compound	symmetry	case	theory	remark	result
Bi2GeO5	Cmc2_1	native Ge interstitial (Ge_i)	r2SCAN with HSE06 band edges	-	(3+/0) charge transition level above the VBM 2.65 eV; (3+/0) charge transition level below the CBM 1.12 eV
InNbO4	C2/m	Ti replacing Nb (Ti_Nb)	r2SCAN with HSE06 band edges	further charges may be stable	acceptor ionization energy (0/1-) 1.16 eV